{"formula": "BiSBr", "sg": "Pnma", "case": "constrained to the BiSI lattice", "xc": "PBE0@PBE", "calculated band gap [eV]": 3.4, "measured": "unstrained BiSBr (Pnma): optical gap = 1.96 eV (optical absorption)"}